Computed values

We ran SOGGA11 on a neutral O vacancy (site 2 of 3) in BaUO4 (barium uranate) (Pbcm) (24-atom supercell, elemental reference states) (remark: doubtful: it includes the strain energy of another functional's geometry) and found that its E_form is 4.42 eV.
We ran r2SCAN on a N-on-S substitution in Cu2GeS2Te (Imm2) (sublattice concentration 1/10) and found that its a-axis lattice constant is 3.874 Å, its lattice parameter b is 11.37 Å, its cell length c is 5.515 Å, its doped-site bond distance d_avg, averaged over the 4 nearest neighbours is 1.918 Å and its lattice volume change on a per-atom basis is -2.998 %.